First-principles data

Formula	Space group	Method	DOS near EF (about ±0.4 eV) [states/eV per atom]
tetragonal Al3Ru4Ti	I4/mmm, tetragonal	r2SCAN	0.651